Computed values

PBE+D3(BJ) run on CuBiOTe (P4/nmm) finished: electronic DOS in a window of about ±0.4 eV centered on the Fermi energy = 0.144 states/eV per atom